Computed values

compound  case  method  remark  gallium-71 quadrupolar coupling C_Q [MHz]
amorphous In-Ga-Zn oxide (In:Ga:Zn = 4:2:3)  Ga atom (bonded to 4 O at 1.83 to 1.88 Å), defect-free, quenched sample 3  r2SCAN with semicore states  such values missed their lab check; a learned potential made the glass  -13.6